ordered Cd₀.₅Zn₀.₅O (Cm), Sn_Cd defect (site 4 of 4), 1/8 substitution by SG4 -> substitution energy E_sub -0.55 eV